Co₈AgPd in C2/m by PBEsol+DMFT -> largest persistent d-electron local moment in the paramagnet 1.074 Bohr magnetons, max. d-shell μ_inst 1.695 Bohr magnetons, ratio of the quasiparticle effective mass to the band mass 2.713
Mg₃Nb₂O₈ in R3̄m, in the Mg₃V₂O₈ lattice by r²SCAN -> calculated smallest valence-to-conduction band gap at the same k-point 4.865 eV
W₂Ru₃Cu₃ in Amm2 by GGA-PBEsol (remark: without LO-TO splitting) -> highest optical phonon frequency at Γ 272 cm-1
Li3Cu in Fm-3m by WC -> DOS near EF (about ±0.2 eV) 0.378 states/eV per atom, average Fermi velocity 7.138 10⁵ m/s, GH 8.23 GPa, E_Hill 22.51 GPa, elastic stiffness constant C11 30.18 GPa, elastic stiffness constant C12 27.46 GPa
CdHgS2 in P3m1, +2.4% biaxial strain in the (0001) plane by GGA-PBEsol -> lowest optical-branch frequency at the BZ center (negative for an imaginary mode) 31.83 cm-1
Mg₂Cd₃S₅ in R3m by r²SCAN (remark: without LO-TO splitting) -> highest optical phonon frequency at Γ 393 cm-1
FrRb₃Br₄ in Cmmm by TM -> electron effective mass m* 0.39 mₑ
InAl₄As₂Sb₃ in Cm, uniaxial strain ε = +1% along [010] by HSE -> calculated smallest valence-to-conduction band gap at the same k-point 1.589 eV, strain energy 0.755 meV per atom, uniaxial tensile stress (negative in compression) 0.874 GPa
NaCdPO₄ in I4̄, -3% equibiaxial strain in (100) by r²SCAN -> strain energy 6.390 meV per atom, average in-plane normal stress (+ tensile, − compressive) -2.280 GPa
Co₃PtMn₄ in Im3̄m by optB88-vdW -> net spin moment 2.14 Bohr magnetons per atom
Zr₂TiCu₂In₃ in Amm2 by BLYP -> calculated VBM–CBM gap 0.00 eV
GaAl₅SbAs₅ in P3m1, -4.5% equibiaxial strain in (0001) by r²SCAN (remark: without LO-TO splitting) -> highest optical phonon frequency at Γ 415 cm-1
Sc₄Zn₃Mg in R3̄m, in the Sc₄Zn₃Al lattice by r²SCAN -> basal-plane ρe-ph at room temperature 33.97 uOhm cm, phonon-induced electrical resistivity in the c direction at room temperature 32.03 uOhm cm, λ 0.282, electron MFP at room temperature 5.181 nm
RhPtCu₄ in P4/mmm by r²SCAN+SOC -> E_form -0.02 eV atom⁻¹
ZnCrF6 in R-3, +1.2% uniaxial strain along [0001] by r²SCAN -> net spin moment 0.25 Bohr magnetons per atom
Mo₃Se₄TeS in Cm by rVV10 -> lowest optical-branch frequency at the BZ center (negative for an imaginary mode) -35.82 cm-1
CdNiC₂O₆ in R3̄, +1% equibiaxial strain in (0001) by r²SCAN (remark: without LO-TO splitting) -> highest optical phonon frequency at Γ 1411 cm-1
IrTeI in P3m1 by rev-vdW-DF2 -> E_form -0.26 eV atom⁻¹
AgAlO₂ in Pna2₁, shear strain of +3.6% between the [001] and [010] directions by GGA-PBEsol -> strain energy 1.561 meV per atom, shear stress 1.107 GPa
Mg₃Zn₂Se₅ in I4̄m2 by r²SCAN -> harmonic mean of the directional hole effective masses 0.551 mₑ
RbIn₂BiI₆ in R3 by HISS (remark: without LO-TO splitting) -> highest optical phonon frequency at Γ 111 cm-1
Sn₂PbSiO₈ in Cmmm by GGA-PBEsol -> compression modulus 193 GPa
GdSnC in P4/nmm by optB86b-vdW+U -> DOS near EF (about ±0.2 eV) 0.626 states/eV per atom, max. atomic spin moment ms 6.851 Bohr magnetons
Pb₆S₂TeSe₃ in Amm2 by optB86b-vdW -> mean atomic volume 29.1 Å³/atom